compound & symmetry & theory & remark & result \\
\hline
CaRhC & P42/mmc & GGA-PBEsol & - & index of refraction at 193 nm 1.589; 193 nm extinction coefficient 1.013 \\
Zr4Au4AlGa3 intermetallic & P-43m, No. 215 & HSE & doubtful: two programs disagree under PBEsol & index of refraction at 193 nm 1.502 \\
BeMg2Te3 (beryllium magnesium telluride) & Cmc21, No. 36 & r²SCAN & doubtful & index of refraction at 193 nm 1.777 \\
WV2C (tungsten vanadium carbide) & Cmcm, No. 63 & r²SCAN & - & index of refraction at 193 nm 1.758 \\
CsIBr6 & R-3, No. 148 & GGA-PBEsol & doubtful: two programs disagree under PBEsol & index of refraction at 193 nm 2.022; 193 nm extinction coefficient 0.122 \\
CeAu2Sn2 intermetallic & I4/mmm, No. 139 & GGA-PBEsol & doubtful & index of refraction at 193 nm 1.043 \\
TlTaF8 (thallium tantalum fluoride) & Amm2, No. 38 & GGA-PBEsol & doubtful: two programs disagree under PBEsol & index of refraction at 193 nm 1.968; 193 nm extinction coefficient 0.532 \\
Os2PO5 & I41/amd & r²SCAN & - & index of refraction at 193 nm 2.479; 193 nm extinction coefficient 0.295 \\